Computed values

| crystal | system | functional | shortest bond length from Fe to the ligand's amine N [Å] | longest bond length from Fe to the ligand's amine N [Å] | shortest bond distance between iron and an aqua ligand [angstrom] | longest Fe–OH2 bond length [angstrom] |
|---|---|---|---|---|---|---|
| Fe(C₂H₈N₂)₂(H₂O)₂³⁺ (aq) | octahedral, doublet, ligand bound by 4 amine N; ligand, in any protonation state: ethylenediamine | B3LYP-D4/C-PCM with no outer waters | 1.974 | 2.005 | 1.970 | 2.002 |